Computed values

Hf$_2$ZrS$_4$Se$_2$, 2D sheet
functional: HSE06 hybrid DFT
ionization energy: 6.73 eV

rhombohedral Ag$_6$Cu in R-3, neutral N$_{i}$, 28-atom cell, Cu-rich
functional: DFT (PBEsol)
formation energy: 2.67 eV

monoclinic Cs$_4$PtO$_4$ in C2/m
functional: HSE06 hybrid DFT
remark: doubtful
theoretical smallest direct gap: 1.121 eV

trigonal VHfNbC$_3$ in P3m1, neutral Vac$_{V}$, 24-atom cell
functional: optPBE-vdW
remark: doubtful: the average over energy may be far from the value at the Fermi level itself, and can even change the other way
density of states within about 0.4 eV of the Fermi level: 0.334 states/eV per atom

rhombohedral SrMgS$_2$O$_8$ in R-3, N$_{O}$ (3-fold site), 1 in 24
functional: r2SCAN meta-GGA
substitution energy: 4.88 eV

rhombohedral La$_2$SbSe in R-3m, (11-20) slab, 4.4 Å film
functional: vdW-DF-cx
remark: doubtful: it includes the strain energy of another functional's geometry
surface energy: 1.04 J/m²

tetragonal BaSrTi$_2$O$_6$ in P4mm
functional: r2SCAN meta-GGA
lattice constant a: 3.950 Å
lattice constant c: 7.976 Å
density: 5.560 g/cm³
mean distance to the nearest neighbour: 2.092 Å
mean distance from Sr to its 12 nearest neighbours: 2.772 Å

tetragonal YRu$_4$Sn$_6$ in I-42m, (001) slab, 4.9 Å film
functional: r2SCAN+SOC
remark: doubtful
density of states within about 0.2 eV of the Fermi level: 1.073 states/eV per atom

trigonal Ti$_5$Cu$_3$Al$_2$ in P3m1, neutral Al$_{Ti}$ (site 2 of 5), 40-atom cell, from the pure elements
functional: r2SCAN meta-GGA
formation energy: -1.18 eV

AlB2P2As in C2, (100) surface, 5.1 Å film
functional: HSE12s+SOC
electron affinity: 4.74 eV

rhombohedral TaRu$_3$ in R-3m
functional: DFT (PBEsol)
theoretical band gap: 0.00 eV

monoclinic WTiSn$_2$S$_8$ in C2/m, neutral V$_{Sn}$, 24-atom cell, from the pure elements
functional: r2SCAN+SOC
remark: doubtful: it includes the strain energy of another functional's geometry
formation energy: 3.31 eV

hexagonal Pt$_2$B in P6$_3$/mmc, Ga$_{Pt}$, 1 in 16
functional: PET-MAD-S 1.6 (machine-learned potential)
substitution energy: -0.17 eV

hexagonal Zr$_4$GaSnC$_2$ in P-6m2, (11-20) slab, 5.0 Å film
functional: DFT (PBEsol)
surface energy: 2.16 J/m²

tetragonal TiMoC in I4$_1$md
functional: HSE06 hybrid DFT
remark: doubtful: it includes the strain energy of another functional's geometry
formation energy: -0.47 eV per atom

monoclinic BeZnTeS in Cm
functional: DFT-LDA
electron effective mass: 0.39 electron masses

TiRu$_2$Ni$_3$Al$_4$, slab model of the (110) surface, about 8 Å thick
functional: HSE12s
density of states within about 0.2 eV of the Fermi level: 0.318 states/eV per atom

Au2Al in Cmc21
functional: r2SCAN meta-GGA
lattice constant a: 3.300 Å
lattice constant b: 17.68 Å
lattice constant c: 6.905 Å
density: 13.88 g/cm³
mean distance to the nearest neighbour: 2.627 Å
shortest distance between two atoms: 2.610 Å

rhombohedral MgCd$_6$Se$_6$Te in R3m, neutral Te$_{i}$, 42-atom cell, from the pure elements
functional: DFT (PBEsol)
formation energy: 1.66 eV

tetragonal Ba$_5$AuAg$_4$ in P4/mmm, neutral V$_{Ba}$ (site 1 of 3), 40-atom cell, from the pure elements
functional: r2SCAN+SOC
remark: doubtful: it includes the strain energy of another functional's geometry
formation energy: 1.41 eV

Sr4Mg3Ag in P4/mmm, (110) surface, 8.6 Å film
functional: HISS
theoretical band gap: 0.00 eV

tetragonal ScPd$_4$Au$_3$ in I4/mmm, (100) slab, 10.2 Å film
functional: HISS
remark: doubtful: it includes the strain energy of another functional's geometry
surface energy: 1.35 J/m²

rhombohedral Zr$_8$Ga$_4$BC$_3$ in R-3m
functional: r2SCAN+SOC
density of states within about 0.4 eV of the Fermi level: 0.404 states/eV per atom

orthorhombic Ti$_2$RuNiGe$_2$ in Pmn2$_1$, (100) slab, 5.7 Å film
functional: PET-OMat-S (machine-learned potential)
remark: doubtful: the cells may differ in a second way, such as a distortion that only some of them made, so their differences needn't come from the stated change
surface energy: 1.91 J/m²

CrCo2Ga in P4/mmm, neutral H interstitial, 32-atom cell
functional: r2SCAN meta-GGA
density of states within about 0.4 eV of the Fermi level: 0.761 states/eV per atom

tetragonal PdGaAl in I4mm, Sn$_{Ga}$, 1 in 9
functional: MVS
density of states within about 0.4 eV of the Fermi level: 0.224 states/eV per atom

rhombohedral AlNbC$_2$ in R-3m, (11-20) slab, 4.7 Å film
functional: mBEEF
work function: 4.51 eV

tetragonal Rb$_2$NaHgF$_6$ in I4/m, (100) slab, 12.3 Å film
functional: DFT (PBEsol)
surface energy: 0.31 J/m²

In3Ga2AlSb6 in P2, neutral O interstitial, 24-atom cell, from the pure elements
functional: r2SCAN+D3(BJ)
formation energy: -2.23 eV

hexagonal HfCu$_2$Al in P6$_3$/mmc, neutral Cu$_{i}$, 32-atom cell
functional: TM
density of states within about 0.4 eV of the Fermi level: 0.344 states/eV per atom

tetragonal Ta$_3$Al$_2$ in P4/mbm, (100) slab, 6.9 Å film
functional: DFT (PBEsol)
work function: 4.39 eV

rhombohedral Sr$_3$Bi$_2$ in R-3c, (10-11) slab, 10.4 Å film
functional: r2SCAN meta-GGA
surface energy: 0.51 J/m²